DFT results

Formula	Symmetry	Theory	Remark	Fermi level at 300 K, below the conduction-band bottom [eV]
tetragonal barium lutetium oxide Ba3Lu2O6	No. 139	py-sc-fermi, on r2SCAN's energies with HSE06's band edges	or more	0.71